DFT results

(001) cubic Si$_2$Sr surface, 6.5-Å-thick slab
functional: revPBE
work function: 2.9 eV

(100) Si$_4$TaTi surface [Pmma], 7.1-Å-thick slab
functional: LDA
work function: 4.6 eV